{"formula": "AgCrMo₂O₈", "sg": "#164", "xc": "HSE06", "largest magnitude of the magnetisation integrated over one Cr-centred atomic sphere [μB]": 2.40}
{"formula": "HfNb2Sb", "sg": "Cmcm", "xc": "r2SCAN", "stiffness matrix element C11 [GPa]": 188, "stiffness matrix element C12 [GPa]": 137, "stiffness matrix element C13 [GPa]": 135, "stiffness matrix element C22 [GPa]": 241, "stiffness matrix element C23 [GPa]": 102, "stiffness matrix element C33 [GPa]": 201}
{"formula": "AlCrGa₂S₆", "sg": "#15", "xc": "r2SCAN", "stiffness matrix element C46 [GPa]": 11.4}
{"formula": "H₂Rb₂Se", "sg": "#15", "xc": "HSE06", "computed direct band gap [eV]": 4.27, "computed band gap with SOC [eV]": 4.07}